DFT results

LDA run on SnPtS₄ (C2/m, #12), +3% equibiaxial strain in (001), other strain components zero finished: electron effective mass = 0.42 mₑ
WC run on InSbSeTe2, sheet, +6% biaxial strain in its plane finished: hole conductivity effective mass (directional harmonic mean) = 0.605 mₑ, strain energy per atom = 48.31 meV atom⁻¹, mean in-plane 2D stress (positive = tensile) = 3.787 N/m
PBEsol run on Mg₃CuCl₈, sheet, +1.6% in-plane biaxial strain finished: density of electronic states g(E) within roughly 0.2 eV on either side of the Fermi level = 0.357 states/eV per atom, spin polarization near the Fermi level = -98.18 %, maximum site-projected spin moment = 0.498 Bohr magnetons
r²SCAN run on NaCa₂LaTi₄O₁₂ (P4̄2m, #111), (100) biaxial strain, ε = +0.8% finished: calculated E_g^dir = 2.247 eV
PBE run on CoZnO₂ (P3m1, #156), P3m1-type order, 50% pairs of dissimilar atoms (remark: doubtful: it includes the strain energy of another functional's geometry) finished: energy difference ΔE with respect to the P3m1 arrangement having 33% dissimilar-atom pairs = 4.821 meV atom⁻¹
PBE+D3 run on K₃TeF (Pm3̄m, #221), (001) biaxial strain, ε = +2.4% (remark: doubtful) finished: cell volume per atom = 30.0 Å³ per atom
optB88-vdW run on GeBi₂Se₂Te₂, sheet, -1% in-plane uniaxial strain perpendicular to the shortest lattice vector finished: strain energy per atom = 0.539 meV atom⁻¹, uniaxial membrane stress (negative in compression) = -0.784 N/m
HSE06@PBE run on Mg₅ZnSe₆ (Cmmm, #65) finished: calculated E_g^dir = 1.608 eV
PBE run on Ni4Ag3Sn11 (Amm2) finished: net magnetization = 0.00 μB/atom
PBEsol run on Hf₃Nb₃C₄ (P3m1, #156), at 4 gigapascals finished: calculated E_gap = 0.00 eV
PBEsol run on TaTiC₂ (P4/mmm, #123), at 15 gigapascals finished: cell volume per atom = 10.0 Å³ per atom
LDA run on Sn₅Si₇ (P3m1, #156), (101̄0) biaxial strain, ε = +1.6% finished: strain energy per atom = 5.125 meV atom⁻¹, half-trace of the in-plane stress tensor (compression negative) = 2.007 GPa
PBE run on KLiPdBr₄ (Pmmm, #47) (remark: doubtful) finished: hole conductivity effective mass (directional harmonic mean) = 1.944 mₑ
TASK run on ordered GaP₀.₂₅As₀.₇₅ (P3m1, #156) finished: hole conductivity effective mass (directional harmonic mean) = 0.194 mₑ
PBEsol run on CsSrGa₄H₄ (P2/m, #10) finished: ΔE_f = -0.28 eV per atom
CHGNet 0.3.0 (machine-learned potential) run on Ba₂FeNbO₆ (P4/mmm, #123), +3% equibiaxial strain in (001), other strain components zero finished: strain energy per atom = 25.20 meV atom⁻¹, half-trace of the in-plane stress tensor (compression negative) = 9.114 GPa